1. GaTi₃N₂ (No. 194), neutral V_Ga defect: r²SCAN change of the net moment by a vacancy 0.00 μB
2. LaCoAl₄ (No. 51), neutral V_Co defect: r²SCAN change of the net moment by a vacancy 0.00 μB
3. Cd₃ZnS₄ (No. 215), neutral V_Zn defect: r²SCAN change of the net moment by a vacancy 0.00 μB
4. Pt2CuAl (P4/mmm), neutral Cu vacancy: r²SCAN change of the net moment by a vacancy 0.00 μB
5. In5As3S3 (Cm), neutral In vacancy: r²SCAN+rVV10 change of the net moment by a vacancy 1 μB
6. CaNi₂Ge (No. 194), neutral V_Ni defect: r²SCAN change of the net moment by a vacancy 0.00 μB
7. NaAg₈Al₄ (No. 139), neutral V_Al defect: r²SCAN change of the net moment by a vacancy 0.00 μB
8. Pt₂SnSi₂ (No. 194), neutral V_Pt defect: r²SCAN change of the net moment by a vacancy 0.00 μB
9. Au₂TeS (No. 8), neutral V_S defect: r²SCAN+rVV10 change of the net moment by a vacancy 0.00 μB
10. ZnIn₂SnP₄ (No. 82), neutral V_Zn defect: r²SCAN change of the net moment by a vacancy 0.00 μB
11. Sc₂Mo₃O₁₂ (No. 60), neutral V_Mo defect: r²SCAN change of the net moment by a vacancy 2 μB
12. CaZnSi₃O₈ (No. 2), neutral V_Si defect: r²SCAN change of the net moment by a vacancy 2 μB